{"compound": "Ir_Al at the asymmetric Σ75 (3 -4 0)/(2 -11 10) GB (θ = 52.2°) in CsCl-structured IrAl", "system": "lowest-energy of the configurations sampled, 5.95 antisite atoms nm⁻²", "method": "RPBE", "remark": "not checked against measurements", "total segregation energy divided by the number of antisite atoms (from substitutional sites in bulk IrAl, negative if bound) [eV]": -1.46}
{"compound": "magnesium-doped wurtzite BeO (41.7% of cation sites)", "system": "zero pressure, one Be28Mg20O48 SQS", "method": "DFT (PBEsol)", "remark": "not checked against measurements", "kt^2 [%]": 17.5}
{"compound": "Ru(acac) adsorbed on Ru(10-11)", "system": "acac: acetylacetonate", "method": "RPBE//rev-vdW-DF2", "remark": "the same calculation in rev-vdW-DF2 missed its lab check; close to its periodic image, so may depend on the cell's size", "energy of formation from Ru(s), CH4(g), H2O(g) and H2(g) [eV]": 6.53}
{"compound": "yttrium-doped wurtzite Al0.67Sc0.33N (2.08% of cation sites)", "system": "zero pressure, one Al31Sc16YN48 SQS", "method": "r2SCAN meta-GGA", "remark": "the same calculation in r2SCAN+rVV10 missed its lab check", "ε∞ (E ⊥ c)": 5.02, "high-frequency relative permittivity ε∞ along c": 5.24}